compound  symmetry  theory  remark  p-type limit of EF − EV [eV]  n-type doping limit (E_CBM − EF) [eV]
Ag₂In₂SSe₃  C2, no. 5  r²SCAN+rVV10 with HSE06 band edges  -  0.09  -0.13
Mo₄O₁₅Y₂  P2₁/c, no. 14  r²SCAN with HSE06 band edges  only lower bounds  2.00  0.41
HgZn2S3  Fdd2  r²SCAN with HSE06 band edges  -  -0.07  0.08
Li₄P₂S₆  P3̄m1, no. 164  r²SCAN with HSE06 band edges  -  -0.05  1.40
BeCdP₄Si₂  I4̄, no. 82  r²SCAN with HSE06 band edges  -  0.38  0.12
Ag₆Mo₁₀O₃₃  P1̄, no. 2  r²SCAN with HSE06 band edges  -  1.46  0.89
S₅SeSr₆  C2/m, no. 12  r²SCAN+rVV10 with HSE06 band edges  -  -0.33  -1.43
NaSn2(PO4)3  R-3c  r²SCAN with HSE06 band edges  only lower bounds  1.36  0.73
CuTe₂Y  P3m1, no. 156  r²SCAN+rVV10 with HSE06 band edges  -  -0.18  0.93
AlIn₂Sb₃  I4̄m2, no. 119  r²SCAN+rVV10 with HSE06 band edges  -  -0.70  -0.30
B₃Ca₄LaO₁₀  Cm, no. 8  r²SCAN with HSE06 band edges  only lower bounds  1.84  1.67
CdGaSSb  R3m, no. 160  r²SCAN+rVV10 with HSE06 band edges  -  -0.53  -0.19